First-principles data

Compound	Space group	System	Functional	Remark	Highest zone-center phonon frequency [cm-1]
tetragonal N2 O1 Zr2	I4/mmm	-	r²SCAN	without LO-TO splitting	753
Ta2Zr2GeSi	P4mm	on the lattice of Ta2V2GeSi	r²SCAN	without LO-TO splitting	485
AlZn3	Pm-3m	on the lattice of AlPd3	vdW-DF-cx	without LO-TO splitting	258
CaSiTeO6	P312	-	GGA-PBEsol	without LO-TO splitting	726
orthorhombic As3 P1 Sc4	Cmmm	-	PET-OMat-S (machine-learned potential)	without LO-TO splitting	287
rhombohedral O8 Si1 Sn3	R-3	-	PET-OMat-S (machine-learned potential)	without LO-TO splitting	690
rhombohedral Al1 Ga1 N5 Sc3	R3m	-1.5% axial strain in the [0001] direction	GGA-PBEsol	without LO-TO splitting	768
rhombohedral Na2 O2 Zn1	R-3m	at the lattice parameters of Na₂NiO₂	r²SCAN	without LO-TO splitting	444